Computed values

When GeSe₂ in I4̄2d, no. 122 is calculated with PET-OMAD-S (machine-learned potential), the V/N is 26.6 Å³ per atom.